Calculated properties

Q: What does PBEsol ΔSCF on r²SCAN+rVV10 geometries give for an O atom (bonded to C, and to Ti of the surface; one of 2 alike) of intact adsorbed CO2 on bare TiN(100) (coverage 0.86 per nm²) (remark: not checked against measurements)?
A: The core-level O 1s binding-energy shift (relative to O bonded to C in gaseous CO2, after adding the adsorbate-free surface's work function) is -7.07 eV.

Task: estimate the r²SCAN-D4/SMD//B3LYP-D4 result for the scission of the germanium–oxygen bond in Ge(OH)2F-OSiH3 (a molecular model for the oxide of SiGe) by HF in water (3 further explicit waters, etchant at 1 mol/L, associative path) (remark: this method missed its lab check).
Answer: Gibbs energy of the reactant complex relative to the separated reactants (25 °C) 9.6 kJ/mol, Gibbs energy of the first transition state relative to the separated reactants (Ge-F forms and H transfer, 25 °C) 15.3 kJ/mol, Gibbs energy of the first intermediate relative to the separated reactants (adduct, 25 °C) -12.5 kJ/mol, Gibbs energy of the second transition state relative to the separated reactants (Ge-O forms and H transfer, 25 °C) 11.3 kJ/mol, Gibbs energy of the second intermediate relative to the separated reactants (adduct, 25 °C) -5.9 kJ/mol and Gibbs energy of the third intermediate relative to the separated reactants (adduct, 25 °C) 14.2 kJ/mol

Q: What does ωB97M-V without VV10//ωB97X-D3(BJ) give for gaseous AlH(NH2) (name: amidohydridoaluminium)?
A: The dipole moment is 0.99 D.

Q: What does r²SCAN with a full core hole give for an O atom (neighbours Zn at 1.82 Å (which has 4 O), Zn at 1.89 Å (4 O), Zn at 1.91 Å (4 O); 2.63 Å from the defect) at an O vacancy (charge +2; the missing O was bonded to 1 Ga and 2 Zn; nearest metals Zn at 1.9 Å, Ga at 2.4 Å, Zn at 2.5 Å, Ga at 2.8 Å and Zn at 3.6 Å) in amorphous InGaZnO_x (In/Ga/Zn molar ratio 1/3/6) (1 eV broadening, energy scale calibrated to ZnO's measured peak) (remark: not checked against measurements; a learned potential made the glass)?
A: The peak cross-section of the O K-edge absorption (1st of 4 peaks) is 0.73 Mb, the peak cross-section of the O K-edge absorption (2nd of 4 peaks) is 0.79 Mb, the peak cross-section of the O K-edge absorption (3rd of 4 peaks) is 0.52 Mb and the peak cross-section of the O K-edge absorption (4th of 4 peaks) is 0.71 Mb.

Q: What does r²SCAN-D4//ωB97X-D3(BJ) give for the gas-phase dissociative ionization e⁻ + GaMe2(OSiMe3) → GaMe(OSiMe3)⁺ + CH3 + 2 e⁻ (remark: not checked against measurements)?
A: The thermochemical threshold energy at 0 K is 9.31 eV.

Task: estimate the ωB97X-D3(BJ) result for gaseous VOCl2 (name: dichlorooxovanadium).
Answer: V-O distance 1.542 Å, V-Cl distance (center to ligand) 2.164 Å, Cl-V-Cl angle 125 degrees and Cl-V-O angle 118 degrees

Task: estimate the harmonic transition-state theory on RPBE//rev-vdW-DF2 result for the reaction Cu(cod)* + O* → Cu(cyclo[CH2CH2CHCHCH2CHCHCH])* + OH* on Cu(111) (cod: 1,5-cyclooctadiene) (remark: a lower minimum lies just before the saddle).
Answer: log10 of the forward rate constant in s⁻¹ (200 °C, per site at unit coverages) 5.5, log10 of the forward rate constant in s⁻¹ (300 °C, per site at unit coverages) 6.8 and log10 of the forward rate constant in s⁻¹ (400 °C, per site at unit coverages) 7.7

Task: estimate the RPBE//r²SCAN+rVV10 result for the reaction In(CH3)3(g) → In(CH3)2* + CH3* (dissociative adsorption; In(CH3)2 goes to the N rest atom and CH3 to the Al adatom) at an adatom and the nearest rest atom (bare Al and bare N) on AlN(000-1)-(2×2)-Al_ad, clean surface (1.00 nm² cell) (remark: not checked against measurements; other bonds change too).
Answer: reaction energy (from the separated reactants to the product) -3.61 eV

Q: What does PBEsol on HSE06 geometries give for the F-P pair (F_i–P_Si) in alpha-quartz SiO2 in P3_221 (charge +1, spin 1/2, about C1 symmetry, nucleus: F with 1 Si at 1.64 Å, part of the defect, 3.49 Å from the atom with the most spin) (remark: HSE06, which gave the structure, may spread the hole too far; in a test radical the isotropic part was over 25% off the all-electron value)?
A: The isotropic ¹⁹F hyperfine coupling a is -5.05 MHz and the axial ¹⁹F hyperfine coupling b (A∥ = a + 2b) is 42.0 MHz.

Q: What does transition-state theory on rev-vdW-DF2//r²SCAN+rVV10 give for the reaction O-H* + MoF6 → O-MoF5* + HF at a full inhibitor layer of butylphosphonic acid (bound by BuPO3H2 + OH* → PC4H10O3* + H2O; 5.4 per nm²) on amorphous Al2O3 with 7.2 OH per nm² (1.11 nm² cell, gas at 10 Pa) (remark: not checked against measurements; from a constrained structure, not a true saddle; one patch of a glass that a learned potential made; the reference layer relaxed to a lower form; the slab has a lower form; with estimated vibrations)?
A: The log10 of the rate constant of the reaction from the adsorbed state in s⁻¹ (400 °C) is -30.0.

Q: What does DFT (r2SCAN) give for 1/2[1-10](110) slip in AlAs in F-43m (remark: not checked against measurements)?
A: The unstable stacking fault energy (also relaxed sideways) is 1562 mJ/m² and the fraction of the slip at the energy's maximum (also relaxed sideways) is 0.5.

Q: What does optB88-vdW//rev-vdW-DF2 give for the reaction Co(iPr-dad)* → Co* + iPr-dad* on Co/Si-terminated CoSi(100) (iPr-dad: 1,4-diisopropyl-1,4-diazabutadiene) (remark: the same calculation in rev-vdW-DF2 missed its lab check; the barrier may be too low, as DFT didn't follow the whole path; a much lower path may exist)?
A: The activation barrier from the adsorbed reactant is 1.78 eV.

Q: What does r²SCAN with HSE06 band edges give for interstitial As (As_i) in tetragonal BaTiO3 in P4mm (remark: the perfect host is probably unstable at 0 K; a lower state may be missing; a charge may not be stable; the host's gap is unsure)?
A: The transition level above valence band (+4/+3) is 1.31 eV and the transition level below conduction band (+4/+3) is 1.99 eV.

Q: What does PBEsol (partly with r²SCAN force constants) + T-matrix and Boltzmann transport give for a substitutional Al impurity at the Si site (AlSi) in β-Si3N4 (charge -1, no free-carrier scattering, 1e20 defects/cm³, averaged over directions) (remark: the same calculation in r2SCAN missed its lab check on dopants that give free carriers; the defect's scattering is probably a little low; this method makes the pure crystal's conductivity far too high)?
A: The added thermal resistivity at 300 K is 1.5 m K/kW.

Q: What does hybrid DFT (HSE06) give for N on C's site in 4H-SiC in P63mc (in its lowest form at each charge) (remark: not checked against measurements)?
A: The change in formation energy at a hydrostatic volume change of -1.5% (charge +1, Fermi level at the valence band top) is -61 meV, the change in formation energy at a hydrostatic volume change of +1.5% (charge +1, Fermi level at the valence band top) is 60 meV, the change in formation energy at -2% biaxial strain in the (001) plane (charge +1, Fermi level at the valence band top) is -62 meV, the change in formation energy at +2% biaxial strain in the (001) plane (charge +1, Fermi level at the valence band top) is 219 meV, the change in formation energy at -1% strain under uniaxial stress along [100] (charge +1, Fermi level at the valence band top) is 40 meV and the change in formation energy at +1% strain under uniaxial stress along [100] (charge +1, Fermi level at the valence band top) is 62 meV.

Q: What does DLPNO-CCSD(T)/CBS//B3LYP-D4 plus ωB97M-V/SMD solvation give for the aqueous cleavage of the B-N bond of B(OH)2-NHB(NH2)2 (a cluster model of boron nitride) by acid hydrolysis with H3O⁺ (3 further explicit waters, etchant at 1 mol/L, associative path) (remark: this method missed its lab check; the change with temperature is unreliable)?
A: The log10 of the Eyring rate per bond in s⁻¹ (80 °C, 1 mol/L of etchant) is 5.6 and the log10 of the Eyring rate per bond in s⁻¹ (160 °C, 1 mol/L of etchant) is 5.4.

Task: estimate the DFT (r2SCAN) result for N segregated to the coincidence interface between Mo(110) and Ti(0001) (one solute atom per 1.05 nm², matched at 15:14 surface cells, rotated by 0.4°, Ti strained by 1.4% and -0.6%) (remark: this method missed its lab check; an idealized interface, with no sites tried inside the Ti; the partner has distorted; the host has moments that may be an artifact).
Answer: Rice-Wang change in the work of separation per solute atom (negative if embrittling) (solute on the Mo fracture surface) 1.40 eV and change in the work of separation per area (solute on the Mo fracture surface) 0.21 J/m²

Task: estimate the HSE06 ΔSCF on r²SCAN+rVV10 geometries result for an F atom (in F6Mo; bonded to Mo, and to Zn of the surface) of reacted MoF6 (turned into F6MoO (with O from the slab, on In and Zn)) on amorphous InGaZnO4 surface with OH at an areal density of 6.9 nm⁻² (coverage 0.86 per nm²) (remark: its lab check passed, but had no case like this; one small patch, and a learned potential made the glass; the surface is metastable, as it has a lower form; other products may be lower).
Answer: core-level F 1s binding energy (from the vacuum level of the adsorbate-free surface, calibrated to one measured line) 689.92 eV

Task: estimate the scalar-relativistic r²SCAN result for a neutral Si atom interacting with a neutral Cl atom in vacuum (lowest electronic state found, the interaction energy over the bare nuclei's repulsion) (remark: not checked against measurements).
Answer: screening function (0.125 Å apart) 0.434, screening function (0.15 Å apart) 0.381, screening function (0.2 Å apart) 0.294, screening function (0.25 Å apart) 0.231, screening function (0.3 Å apart) 0.187 and screening function (0.35 Å apart) 0.158

Task: estimate the PBEsol + Boltzmann transport with a constant mean free path result for Y6Pt13Al4 in Im-3m (r2SCAN structure) (remark: the same calculation in r2SCAN missed its lab check).
Answer: apparent carrier density from the size of the mean Hall coefficient at 295 K 1.23 ×10²² cm⁻³ and Hall mobility at 295 K per nm of mean free path 1.71 cm²/(V s)

Q: What does B2GP-PLYP-D3(BJ)//ωB97X-D3(BJ) give for the gas-phase ion-pair formation e⁻ + SnMe3Ph → SnMe2Ph⁺ + CH3⁻ + e⁻ (remark: not checked against measurements)?
A: The thermochemical threshold energy at 0 K is 9.00 eV.

Q: What does DFT (r2SCAN) give for a substitutional Ru impurity at the Co site (RuCo) in CoSi2 in Fm-3m?
A: The relaxation volume (192-site supercell) is 7.4 Å³, the distance from the defect atom to the nearest Si atom is 2.41 Å and the Bader charge of the Ru defect atom is -1.61 e.

Task: estimate the DD-r²SCAN result for a substitutional Ag impurity at the Ti site (AgTi) in rutile (TiO2) (net spin 0 μB at charge -1 and 1 μB at charge -2, in a metastable form at charge -2) (remark: the spin is unsure; a lower electronic state was found; depends on the cell's size; from an extrapolated curve; such barriers missed their lab check, and real ones can be far lower).
Answer: classical capture barrier from the configuration-coordinate curves (electron capture at charge -1) 0.37 eV

Q: What does scalar-relativistic CCSD(T) give for an isolated system of two neutral phosphorus atoms (lowest electronic state found, classical scattering by the repulsive part of the potential, by centre-of-mass energy) (remark: not checked against measurements)?
A: The momentum-transfer cross section (at 100 eV) is 3.02 Å², the momentum-transfer cross section (at 300 eV) is 1.60 Å², the momentum-transfer cross section (at 1000 eV) is 0.728 Å² and the momentum-transfer cross section (at 3000 eV) is 0.298 Å².